First-principles data

Q: What does DFT-r2SCAN give for Sn2AgTe3 in Immm, No. 71 (+3% uniaxial strain along [010]) (remark: without LO-TO splitting)?
A: The highest phonon wavenumber at q = 0 (without LO–TO splitting) is 120 cm-1.

Q: What does DFT-HSE06 give for HfNi6Al in P4/mmm?
A: The average volume per atom is 11.8 Å3/atom.

Task: estimate the DFT-PBEsol result for Au5Mn in Cmmm, No. 65.
Answer: DOS within ~0.2 eV of E_F 0.390 states/eV per atom, spin polarisation of the electronic states near the Fermi level -21.98 %, G_VRH 30.56 GPa, Hill Young's modulus E_H 86.27 GPa, largest local magnetic moment (spin contribution) 4.123 μB and VRH Poisson's ratio 0.412

Q: What does rVV10 give for β-InSe in P63/mmc, No. 194 (-1% uniaxial strain along [11-20])?
A: The average volume per atom is 30.7 Å3/atom.

Task: estimate the DFT (LDA) result for SbSe5 in P2/m, No. 10 (remark: doubtful: it includes the strain energy of another functional's geometry).
Answer: formation energy from the elements -0.02 eV/atom

Q: What does DFT-PBEsol give for ordered In0.4Al0.6P in I-4m2, No. 119?
A: The computed E_g^dir is 1.501 eV.

Q: What does AM05 give for La4Ba3O9 in R-3, No. 148?
A: The computed E_g^dir is 2.973 eV.

Task: estimate the AM05 result for Cd3HgS2Te2 in P3m1 (+2% uniaxial strain along [0001]).
Answer: elastic strain energy 2.169 meV per atom and σ (uniaxial, tension positive) 1.203 GPa